Calculated properties

## La4SnCSb in Cmcm
DFT (r2SCAN) results
plasma frequency: 1.86 eV
rms Fermi velocity: 2.87 ×10⁵ m/s
resistivity times mean free path: 43.5 ×10⁻¹⁶ Ω m²
lowest plasma frequency: 1.37 eV
highest plasma frequency: 2.21 eV
resistivity times mean free path along best axis: 30.7 ×10⁻¹⁶ Ω m²

## ZrBe2 in P6/mmm
DFT (r2SCAN) results
plasma frequency: 4.96 eV
rms Fermi velocity: 4.81 ×10⁵ m/s
resistivity times mean free path: 9.73 ×10⁻¹⁶ Ω m²
lowest plasma frequency: 4.42 eV
highest plasma frequency: 5.90 eV
resistivity times mean free path along best axis: 6.79 ×10⁻¹⁶ Ω m²

## Hf6NiSi2 in P-62m
DFT (r2SCAN) results
plasma frequency: 3.71 eV
rms Fermi velocity: 3.78 ×10⁵ m/s
resistivity times mean free path: 13.9 ×10⁻¹⁶ Ω m²
lowest plasma frequency: 2.17 eV
highest plasma frequency: 5.65 eV
resistivity times mean free path along best axis: 6.09 ×10⁻¹⁶ Ω m²

## Sc3IrGe2 in Pnma
DFT (r2SCAN) results
plasma frequency: 1.61 eV
rms Fermi velocity: 2.35 ×10⁵ m/s
resistivity times mean free path: 46.5 ×10⁻¹⁶ Ω m²
lowest plasma frequency: 1.17 eV
highest plasma frequency: 2.11 eV
resistivity times mean free path along best axis: 30.5 ×10⁻¹⁶ Ω m²

## Zr3RhSe in Cmcm
DFT (r2SCAN) results
plasma frequency: 2.88 eV
rms Fermi velocity: 3.97 ×10⁵ m/s
resistivity times mean free path: 24.8 ×10⁻¹⁶ Ω m²
lowest plasma frequency: 2.13 eV
highest plasma frequency: 3.81 eV
resistivity times mean free path along best axis: 15.9 ×10⁻¹⁶ Ω m²

## Ba2Mn2PuN6 in R-3m
DFT (r2SCAN) results
plasma frequency: 0.60 eV
rms Fermi velocity: 1.32 ×10⁵ m/s
resistivity times mean free path: 222 ×10⁻¹⁶ Ω m²
lowest plasma frequency: 0.08 eV
highest plasma frequency: 0.73 eV
resistivity times mean free path along best axis: 150 ×10⁻¹⁶ Ω m²

## KRh2As2 in I4/mmm
DFT (r2SCAN) results
plasma frequency: 3.40 eV
rms Fermi velocity: 5.73 ×10⁵ m/s
resistivity times mean free path: 24.9 ×10⁻¹⁶ Ω m²
lowest plasma frequency: 1.38 eV
highest plasma frequency: 4.05 eV
resistivity times mean free path along best axis: 17.6 ×10⁻¹⁶ Ω m²

## TbIrGe2 in Immm
DFT (r2SCAN) results
plasma frequency: 3.23 eV
rms Fermi velocity: 5.22 ×10⁵ m/s
resistivity times mean free path: 26.1 ×10⁻¹⁶ Ω m²
lowest plasma frequency: 2.28 eV
highest plasma frequency: 4.54 eV
resistivity times mean free path along best axis: 13.4 ×10⁻¹⁶ Ω m²

## CaRh4B4 in P4_2/n
DFT (r2SCAN) results
plasma frequency: 3.13 eV
rms Fermi velocity: 3.49 ×10⁵ m/s
resistivity times mean free path: 18.6 ×10⁻¹⁶ Ω m²
lowest plasma frequency: 1.90 eV
highest plasma frequency: 4.70 eV
resistivity times mean free path along best axis: 8.68 ×10⁻¹⁶ Ω m²

## ZnSi2P3 in Imm2
DFT (r2SCAN) results
plasma frequency: 4.30 eV
rms Fermi velocity: 8.55 ×10⁵ m/s
resistivity times mean free path: 25.5 ×10⁻¹⁶ Ω m²
lowest plasma frequency: 1.14 eV
highest plasma frequency: 7.22 eV
resistivity times mean free path along best axis: 9.32 ×10⁻¹⁶ Ω m²

## Pd8Pt2Sb in C2/m
DFT (r2SCAN) results
plasma frequency: 3.53 eV
rms Fermi velocity: 2.65 ×10⁵ m/s
resistivity times mean free path: 12.7 ×10⁻¹⁶ Ω m²
lowest plasma frequency: 3.12 eV
highest plasma frequency: 3.75 eV
resistivity times mean free path along best axis: 11.5 ×10⁻¹⁶ Ω m²

## Sr3CaGa2 in Immm
DFT (r2SCAN) results
plasma frequency: 2.20 eV
rms Fermi velocity: 3.26 ×10⁵ m/s
resistivity times mean free path: 38.8 ×10⁻¹⁶ Ω m²
lowest plasma frequency: 0.70 eV
highest plasma frequency: 2.83 eV
resistivity times mean free path along best axis: 24.7 ×10⁻¹⁶ Ω m²

## Ca3Ni7Ga2 in R-3m
DFT (r2SCAN) results
plasma frequency: 2.91 eV
rms Fermi velocity: 2.79 ×10⁵ m/s
resistivity times mean free path: 17.3 ×10⁻¹⁶ Ω m²
lowest plasma frequency: 2.32 eV
highest plasma frequency: 3.83 eV
resistivity times mean free path along best axis: 11.4 ×10⁻¹⁶ Ω m²

## Y2FeSi in Amm2
DFT (r2SCAN) results
plasma frequency: 1.26 eV
rms Fermi velocity: 2.97 ×10⁵ m/s
resistivity times mean free path: 103 ×10⁻¹⁶ Ω m²
lowest plasma frequency: 0.76 eV
highest plasma frequency: 1.63 eV
resistivity times mean free path along best axis: 74.1 ×10⁻¹⁶ Ω m²

## Sc3CuGa2 in P-3m1
DFT (r2SCAN) results
plasma frequency: 2.64 eV
rms Fermi velocity: 2.98 ×10⁵ m/s
resistivity times mean free path: 23.1 ×10⁻¹⁶ Ω m²
lowest plasma frequency: 2.51 eV
highest plasma frequency: 2.71 eV
resistivity times mean free path along best axis: 22.2 ×10⁻¹⁶ Ω m²

## SrAu2Ga3 in C2/m
DFT (r2SCAN) results
plasma frequency: 4.76 eV
rms Fermi velocity: 7.02 ×10⁵ m/s
resistivity times mean free path: 16.1 ×10⁻¹⁶ Ω m²
lowest plasma frequency: 3.62 eV
highest plasma frequency: 5.67 eV
resistivity times mean free path along best axis: 11.8 ×10⁻¹⁶ Ω m²

## Sc2Ru5ZnB2 in P4/mbm
DFT (r2SCAN) results
plasma frequency: 3.97 eV
rms Fermi velocity: 3.13 ×10⁵ m/s
resistivity times mean free path: 11.7 ×10⁻¹⁶ Ω m²
lowest plasma frequency: 2.39 eV
highest plasma frequency: 6.00 eV
resistivity times mean free path along best axis: 5.93 ×10⁻¹⁶ Ω m²

## Fe3Ir3Si2 in R3m
DFT (r2SCAN) results
plasma frequency: 4.09 eV
rms Fermi velocity: 4.02 ×10⁵ m/s
resistivity times mean free path: 17.0 ×10⁻¹⁶ Ω m²
lowest plasma frequency: 3.43 eV
highest plasma frequency: 4.39 eV
resistivity times mean free path along best axis: 14.8 ×10⁻¹⁶ Ω m²

## Au2InBi in Pmmn
DFT (r2SCAN) results
plasma frequency: 5.74 eV
rms Fermi velocity: 9.36 ×10⁵ m/s
resistivity times mean free path: 14.7 ×10⁻¹⁶ Ω m²
lowest plasma frequency: 5.41 eV
highest plasma frequency: 6.13 eV
resistivity times mean free path along best axis: 13.4 ×10⁻¹⁶ Ω m²

## ScCo4Ge6 in I-42m
DFT (r2SCAN) results
plasma frequency: 2.78 eV
rms Fermi velocity: 3.12 ×10⁵ m/s
resistivity times mean free path: 21.5 ×10⁻¹⁶ Ω m²
lowest plasma frequency: 2.02 eV
highest plasma frequency: 3.09 eV
resistivity times mean free path along best axis: 17.8 ×10⁻¹⁶ Ω m²

## Ba2Pd in Pnnm
DFT (r2SCAN) results
plasma frequency: 1.82 eV
rms Fermi velocity: 4.20 ×10⁵ m/s
resistivity times mean free path: 63.5 ×10⁻¹⁶ Ω m²
lowest plasma frequency: 1.78 eV
highest plasma frequency: 1.88 eV
resistivity times mean free path along best axis: 56.6 ×10⁻¹⁶ Ω m²

## ScCo2 in P63/mmc
DFT (r2SCAN) results
plasma frequency: 3.48 eV
rms Fermi velocity: 2.92 ×10⁵ m/s
resistivity times mean free path: 13.8 ×10⁻¹⁶ Ω m²
lowest plasma frequency: 3.29 eV
highest plasma frequency: 3.84 eV
resistivity times mean free path along best axis: 12.0 ×10⁻¹⁶ Ω m²

## Ni4GeSi3 in Pm
DFT (r2SCAN) results
plasma frequency: 5.40 eV
rms Fermi velocity: 7.32 ×10⁵ m/s
resistivity times mean free path: 12.8 ×10⁻¹⁶ Ω m²
lowest plasma frequency: 5.10 eV
highest plasma frequency: 5.65 eV
resistivity times mean free path along best axis: 10.9 ×10⁻¹⁶ Ω m²

## Mg2NiPt in Cmmm
DFT (r2SCAN) results
plasma frequency: 6.30 eV
rms Fermi velocity: 9.70 ×10⁵ m/s
resistivity times mean free path: 12.4 ×10⁻¹⁶ Ω m²
lowest plasma frequency: 5.69 eV
highest plasma frequency: 7.33 eV
resistivity times mean free path along best axis: 8.63 ×10⁻¹⁶ Ω m²